DFT-r2SCAN gives V3W4Mo (P4/mmm) an electronic density of states at the Fermi level N(E_F) of 0.53 per eV per atom.
DFT-r2SCAN predicts that ScIrAl (Pnma) has an electronic density of states at the Fermi level N(E_F) of 0.64 per eV per atom.
DFT-r2SCAN predicts that Zr2Ga (No. 194) has an electronic density of states at the Fermi level N(E_F) of 0.94 per eV per atom.
r2SCAN+rVV10 predicts that Ag2AuSnTe4 (No. 121) has an electronic density of states at the Fermi level N(E_F) of 0.46 per eV per atom.
DFT-r2SCAN gives Mg7PdIn2 (No. 15) an electronic density of states at the Fermi level N(E_F) of 0.35 per eV per atom.
r2SCAN+rVV10 predicts that CaInP (No. 129) has an electronic density of states at the Fermi level N(E_F) of 0.25 per eV per atom.
DFT-r2SCAN gives Zr6MoIn5 (No. 10) an electronic density of states at the Fermi level N(E_F) of 0.70 per eV per atom.
r2SCAN+rVV10 predicts that AuSn4Te5 (No. 139) has an electronic density of states at the Fermi level N(E_F) of 0.33 per eV per atom.
DFT-r2SCAN predicts that ErNi3Al9 (No. 155) has an electronic density of states at the Fermi level N(E_F) of 0.17 per eV per atom.
DFT-r2SCAN predicts that Sc4Nb2Ga3C3 (No. 15) has an electronic density of states at the Fermi level N(E_F) of 0.37 per eV per atom.
DFT-r2SCAN predicts that Fe6Ge2N (No. 123) has an electronic density of states at the Fermi level N(E_F) of 0.44 per eV per atom.
DFT-r2SCAN predicts that Th2Ge (I4/mcm) has an electronic density of states at the Fermi level N(E_F) of 0.60 per eV per atom.
DFT-r2SCAN predicts that Y4W2Si3C3 (No. 15) has an electronic density of states at the Fermi level N(E_F) of 0.37 per eV per atom.
DFT-r2SCAN gives IrSn2 (Fm-3m) an electronic density of states at the Fermi level N(E_F) of 0.40 per eV per atom.
DFT-r2SCAN gives TaPd12Ga3 (No. 123) an electronic density of states at the Fermi level N(E_F) of 0.53 per eV per atom.
DFT-r2SCAN gives Sc2AgAl3 (No. 187) an electronic density of states at the Fermi level N(E_F) of 0.59 per eV per atom.
DFT-r2SCAN predicts that CaAuZn5 (No. 62) has an electronic density of states at the Fermi level N(E_F) of 0.16 per eV per atom.
r2SCAN+rVV10 gives Ta3Se4S2 (No. 156) an electronic density of states at the Fermi level N(E_F) of 0.45 per eV per atom.
r2SCAN+U gives Ag5Co3F12 (No. 189) an electronic density of states at the Fermi level N(E_F) of 0.60 per eV per atom.
DFT-r2SCAN gives Ti6GeTe2 (No. 189) an electronic density of states at the Fermi level N(E_F) of 0.71 per eV per atom.
DFT-r2SCAN predicts that Mn2RuSe4 (No. 12) has an electronic density of states at the Fermi level N(E_F) of 0.33 per eV per atom.
r2SCAN+rVV10 gives BaZrSb2 (No. 166) an electronic density of states at the Fermi level N(E_F) of 0.19 per eV per atom.
DFT-r2SCAN predicts that Zr2Ir3Al (No. 194) has an electronic density of states at the Fermi level N(E_F) of 0.68 per eV per atom.
DFT-r2SCAN predicts that TaMn2Pd8 (C2/m) has an electronic density of states at the Fermi level N(E_F) of 0.48 per eV per atom.
DFT-r2SCAN predicts that CoPt9Sn2 (No. 123) has an electronic density of states at the Fermi level N(E_F) of 0.59 per eV per atom.
DFT-r2SCAN gives La2Au (No. 62) an electronic density of states at the Fermi level N(E_F) of 0.89 per eV per atom.
DFT-r2SCAN predicts that MnCo3P4 (No. 6) has an electronic density of states at the Fermi level N(E_F) of 0.19 per eV per atom.
DFT-r2SCAN predicts that RhPdPt (No. 59) has an electronic density of states at the Fermi level N(E_F) of 1.57 per eV per atom.
DFT-r2SCAN predicts that Cu3Ag5 (No. 99) has an electronic density of states at the Fermi level N(E_F) of 0.27 per eV per atom.
DFT-r2SCAN predicts that TiVMoZn (No. 99) has an electronic density of states at the Fermi level N(E_F) of 0.80 per eV per atom.
DFT-r2SCAN gives La8Au2Si (C2/m) an electronic density of states at the Fermi level N(E_F) of 0.93 per eV per atom.
DFT-r2SCAN predicts that Sr3Mg2Sn4 (C2/m) has an electronic density of states at the Fermi level N(E_F) of 0.21 per eV per atom.